Computed values

Crystal	Symmetry	Case	Functional	Remark	Result
ZrGe2	Cmcm	(021) face	DFT (r2SCAN)	on (021), nearest to Ge and Zr	r2SCAN activation energy for H2 dissociation from the gas phase 0.35 eV; kinetic barrier to dissociation of surface-bound H2 with the r2SCAN meta-GGA 0.46 eV; r2SCAN transition-state energy for H2 dissociation 0.35 eV
MnO	I-4m2	(100) surface	DFT (r2SCAN)	on (100), next to Mn	r2SCAN activation energy for H2 dissociation from the gas phase 1.55 eV; kinetic barrier to dissociation of surface-bound H2 with the r2SCAN meta-GGA 1.67 eV; r2SCAN transition-state energy for H2 dissociation 1.55 eV; E_ads(dissociated H2, adjacent fragments, r2SCAN) 0.99 eV
alpha-GaO(OH)	Pnma	(100) surface	DFT (r2SCAN)	on (100), nearest to Ga and O	r2SCAN activation energy for H2 dissociation from the gas phase 1.25 eV; kinetic barrier to dissociation of surface-bound H2 with the r2SCAN meta-GGA 1.32 eV; r2SCAN transition-state energy for H2 dissociation 1.25 eV
Mg3B2O2	R-3m	(10-17) surface	DFT (r2SCAN)	on (10−17), with the saddle 0.19 eV below the gas	r2SCAN activation energy for H2 dissociation from the gas phase 0 eV
Ti4PdZnGa10	Immm	(111) face	DFT (r2SCAN)	on (111), with the saddle 0.08 eV below the gas	r2SCAN activation energy for H2 dissociation from the gas phase 0 eV
Rh4Pd2Pt	R-3m	(0001) face	DFT (r2SCAN)	on (0001), with the saddle 0.06 eV below the gas	r2SCAN activation energy for H2 dissociation from the gas phase 0 eV
Mg9Be	Pmmn	(010) face	DFT (r2SCAN)	on (010), next to Be	r2SCAN activation energy for H2 dissociation from the gas phase 0.44 eV; r2SCAN transition-state energy for H2 dissociation 0.44 eV
MoGaAl	I41md	(001) surface	DFT (r2SCAN)	on the Al side of (001), with the saddle 0.62 eV below the gas	r2SCAN activation energy for H2 dissociation from the gas phase 0 eV
NiCu5SnGe	Pm	(010) face	DFT (r2SCAN)	on the NiCu2Sn side of (010), nearest to Ni	r2SCAN activation energy for H2 dissociation from the gas phase 0.09 eV
La6RuI10	P-1	(001) face	DFT (r2SCAN)	on (001), next to La	r2SCAN activation energy for H2 dissociation from the gas phase 0.44 eV
CeC	Fm-3m	(100) face	DFT (r2SCAN)	on (100), next to C and Ce	r2SCAN activation energy for H2 dissociation from the gas phase 0.06 eV; kinetic barrier to dissociation of surface-bound H2 with the r2SCAN meta-GGA 0.16 eV; r2SCAN transition-state energy for H2 dissociation 0.06 eV
Rh2SnTe	Pmn21	(001) surface	DFT (r2SCAN)	on the Te side of (001), with the saddle 0.39 eV below the gas	r2SCAN activation energy for H2 dissociation from the gas phase 0 eV
Rh6RuTe8	P-3m1	(10-10) face	DFT (r2SCAN)	on the second side of (10−10), with the saddle 0.11 eV below the gas	r2SCAN activation energy for H2 dissociation from the gas phase 0 eV
MgNiAs	Pnma	(210) face	DFT (r2SCAN)	on (210), nearest to Ni	r2SCAN activation energy for H2 dissociation from the gas phase 0.12 eV
MgZr2Ta3C6	C2/m	(131) surface	DFT (r2SCAN)	on (131), next to C and Zr	r2SCAN activation energy for H2 dissociation from the gas phase 0.33 eV; kinetic barrier to dissociation of surface-bound H2 with the r2SCAN meta-GGA 0.50 eV; r2SCAN transition-state energy for H2 dissociation 0.33 eV; E_ads(dissociated H2, adjacent fragments, r2SCAN) 0.10 eV
Nb14S5	Pnma	(100) face	DFT (r2SCAN)	on (100), with the saddle 0.44 eV below the gas	r2SCAN activation energy for H2 dissociation from the gas phase 0 eV
MoO2	I41/a	(101) face	DFT (r2SCAN)	on (101), next to Mo and O	r2SCAN activation energy for H2 dissociation from the gas phase 0.21 eV; kinetic barrier to dissociation of surface-bound H2 with the r2SCAN meta-GGA 0.51 eV; r2SCAN transition-state energy for H2 dissociation 0.21 eV; E_ads(dissociated H2, adjacent fragments, r2SCAN) -0.29 eV
TiPt2Zn	Pmmn	(001) face	DFT (r2SCAN)	on (001), next to Ti	r2SCAN activation energy for H2 dissociation from the gas phase 0.07 eV; kinetic barrier to dissociation of surface-bound H2 with the r2SCAN meta-GGA 0.34 eV; r2SCAN transition-state energy for H2 dissociation 0.07 eV
MgZn2N2	P-3m1	(0001) face	DFT (r2SCAN)	on (0001), next to N and Zn	r2SCAN activation energy for H2 dissociation from the gas phase 0.72 eV; E_ads(dissociated H2, adjacent fragments, r2SCAN) -0.35 eV; r2SCAN transition-state energy for H2 dissociation 0.72 eV
WRh4Zn3	P4/mmm	(100) face	DFT (r2SCAN)	on the RhZn side of (100), with the saddle 0.60 eV below the gas	r2SCAN activation energy for H2 dissociation from the gas phase 0 eV
LiNiBi	F-43m	(111) surface	DFT (r2SCAN)	on the Li side of (111), nearest to Ni	r2SCAN activation energy for H2 dissociation from the gas phase 0.08 eV
BiIrSe	Pbca	(001) surface	the study of a molecule's splitting in DFT (r²SCAN, on a path from the gas that only a learned potential relaxed)	on (001)	r2SCAN activation energy for H2 dissociation from the gas phase 0 eV
Tm3Pd3Ga8	Immm	(001) face	DFT (r2SCAN)	on (001), nearest to Ga and Tm	r2SCAN activation energy for H2 dissociation from the gas phase 0.08 eV; kinetic barrier to dissociation of surface-bound H2 with the r2SCAN meta-GGA 0.30 eV; r2SCAN transition-state energy for H2 dissociation 0.08 eV
Os5Pd2	R-3m	(0001) face	DFT (r2SCAN)	on (0001), with the saddle 0.04 eV below the gas	r2SCAN activation energy for H2 dissociation from the gas phase 0 eV